{"compound": "C-on-O substitutional defect near the amorphous Al2O3/amorphous InGa3Zn2O8 heterointerface", "system": "d_int = 1.8 Å (in a-InGa3Zn2O8, from interface #1)", "method": "DFT (r2SCAN)", "remark": "one site in one model; one charge is only metastable; the glass itself may hold the carrier; includes a wider rearrangement of the stack; an unsure charge correction; its depth differs with its charge; the same calculation in HSE06 missed its lab check", "ε(+6/+2) − E_VBM, a-InGa3Zn2O8 [eV]": 2.50}